{"compound": "Ir4GaAl3", "space_group": "P4/mmm, tetragonal", "method": "DFT (r2SCAN)", "mean interband ε2 from 800 to 2500 nm": 25}
{"compound": "Hf2GaAl", "space_group": "Amm2, orthorhombic", "method": "DFT (r2SCAN)", "mean interband ε2 from 800 to 2500 nm": 19}
{"compound": "Zr5Pb3Sn", "space_group": "P63/mcm, hexagonal", "method": "DFT (r2SCAN)", "mean interband ε2 from 800 to 2500 nm": 27}
{"compound": "RhUS3", "space_group": "Pnma, orthorhombic", "method": "DFT (r2SCAN)", "mean interband ε2 from 800 to 2500 nm": 15}
{"compound": "La3Ni2Ag2Si4", "space_group": "Immm, orthorhombic", "method": "DFT (r2SCAN)", "mean interband ε2 from 800 to 2500 nm": 27}
{"compound": "LaTaSi3", "space_group": "P63/mmc, hexagonal", "method": "DFT (r2SCAN)", "mean interband ε2 from 800 to 2500 nm": 20}
{"compound": "Y4SnTe2S", "space_group": "Imma, orthorhombic", "method": "r2SCAN+rVV10", "mean interband ε2 from 800 to 2500 nm": 10}
{"compound": "LaPt2Au3", "space_group": "Imm2, orthorhombic", "method": "DFT (r2SCAN)", "mean interband ε2 from 800 to 2500 nm": 31}
{"compound": "ScZrS3", "space_group": "P21/m, monoclinic", "method": "DFT (r2SCAN)", "mean interband ε2 from 800 to 2500 nm": 9.0}
{"compound": "AsSe5", "space_group": "Cm, monoclinic", "method": "r2SCAN+rVV10", "mean interband ε2 from 800 to 2500 nm": 12}
{"compound": "PdAu3Zn4", "space_group": "Pmma", "method": "DFT (r2SCAN)", "mean interband ε2 from 800 to 2500 nm": 18}
{"compound": "Hf4O", "space_group": "Cmce", "method": "DFT (r2SCAN)", "mean interband ε2 from 800 to 2500 nm": 28}
{"compound": "Y4Co3Ge8", "space_group": "Pmm2, orthorhombic", "method": "DFT (r2SCAN)", "mean interband ε2 from 800 to 2500 nm": 26}
{"compound": "Ba2PtP2", "space_group": "C2/m, monoclinic", "method": "r2SCAN+rVV10", "mean interband ε2 from 800 to 2500 nm": 12}
{"compound": "Pt5Zn", "space_group": "C2/m, monoclinic", "method": "DFT (r2SCAN)", "mean interband ε2 from 800 to 2500 nm": 61}
{"compound": "Ca3Zn2Si3", "space_group": "Cmcm, orthorhombic", "method": "DFT (r2SCAN)", "mean interband ε2 from 800 to 2500 nm": 15}
{"compound": "Sc4As3Te", "space_group": "Cmmm, orthorhombic", "method": "DFT (r2SCAN)", "mean interband ε2 from 800 to 2500 nm": 5.2}
{"compound": "Ti2Ni2Pd2InAl", "space_group": "P-4m2, tetragonal", "method": "DFT (r2SCAN)", "mean interband ε2 from 800 to 2500 nm": 30}
{"compound": "Sc3Zr3FeSb2", "space_group": "P-62m, hexagonal", "method": "DFT (r2SCAN)", "mean interband ε2 from 800 to 2500 nm": 33}
{"compound": "Y9In3C2", "space_group": "P-3m1, trigonal", "method": "DFT (r2SCAN)", "mean interband ε2 from 800 to 2500 nm": 19}
{"compound": "rock-salt SnAs", "space_group": "Fm-3m", "method": "DFT (r2SCAN)", "mean interband ε2 from 800 to 2500 nm": 5.3}
{"compound": "La2Pd6Sb", "space_group": "C2/m, monoclinic", "method": "DFT (r2SCAN)", "mean interband ε2 from 800 to 2500 nm": 31}
{"compound": "Ca2Pt3Au4", "space_group": "Fmmm", "method": "DFT (r2SCAN)", "mean interband ε2 from 800 to 2500 nm": 40}
{"compound": "Pd4CuGaAs", "space_group": "P4/mmm, tetragonal", "method": "DFT (r2SCAN)", "mean interband ε2 from 800 to 2500 nm": 34}